DFT results

- dissociation of adsorbed MoI4 into adsorbed MoI3 and I on O-precovered Mo(110) (10.7 O atoms per nm²), supercell area of 1.12 nm²: RPBE//rev-vdW-DF2 (remark: the layer has a lower arrangement that the search missed; the saddle has no imaginary mode on a rigid slab; the layer rearranges into a higher form than its reference, and a lower one may exist) E_TS − E(gas-phase reactant) 0.27 eV
- reaction Ru(CH2CHCHCH2)(PhEt)* → Ru(CH2CHCHCH)(PhEt)* + H* on Ru(10-15) precovered with 5.9 CO per nm², 1.69 nm² cell, PhEt: ethylbenzene: r2SCAN+rVV10//rev-vdW-DF2 (remark: the same calculation in rev-vdW-DF2 missed its lab check on clean surfaces' barriers; any barrier to entering the layer is left out) E_TS − E(gas-phase reactant) -3.95 eV
- the reaction CH3OH* → CH2OH* + H* on Rh(211) precovered with 1.7 (EtCp) per nm², 1.78 nm² cell: r2SCAN+rVV10//rev-vdW-DF2 (remark: the same calculation in rev-vdW-DF2 missed its lab check on clean surfaces' barriers; any barrier to entering the layer is left out; the slab's lower magnetic state isn't used) E_TS − E(gas-phase reactant) -0.41 eV